Simulation summary

Formula, Space group, Method, "abs. cross section per particle volume (small sphere in water, 400–700 nm) [μm²/μm³]", "abs. cross section per particle volume (small sphere in water, 700–1350 nm) [μm²/μm³]"
TiV₂W, No. 225, r²SCAN, 11, 5.6
GaPt₂Zn₂, No. 164, r²SCAN, 25, 3.4
AuC₂Ta₄Zn, No. 187, r²SCAN, 13, 5.0
Y2Ni3P, Fmmm, r²SCAN, 20, 4.1